Calculated properties

Ti2Zn3Sn (P-62m) by r²SCAN -> formation energy -0.16 eV/atom
orthorhombic strontium copper zinc fluoride SrCuZnF7 (Imma) by r²SCAN -> formation energy -2.69 eV/atom
monoclinic Cr(SO4)F (C2/c) by r2SCAN+U -> formation energy -2.04 eV/atom
tetragonal BaCaB4C4 (P4/mbm) by r²SCAN -> formation energy -0.35 eV/atom
monoclinic magnesium indium silicide MgInSi (P2_1/c) by r²SCAN -> formation energy -0.04 eV/atom
trigonal Si2Bi2Se (P-3) by r2SCAN+rVV10 -> formation energy -0.09 eV/atom
orthorhombic CaNiMoO4(O2) (P2_12_12_1) by r2SCAN+U -> formation energy -1.83 eV/atom
NiNb2N4 (P2/c) by r²SCAN -> formation energy -0.72 eV/atom
SrTiTeO5 (C2/c) by r²SCAN -> formation energy -2.37 eV/atom
rhombohedral GeTcO3 (R-3) by r²SCAN -> formation energy -1.46 eV/atom
Hf6Zr2C (R-3m) by r²SCAN -> formation energy -0.24 eV/atom
NiFe2SiO6 (C2/m) by r2SCAN+U -> formation energy -1.98 eV/atom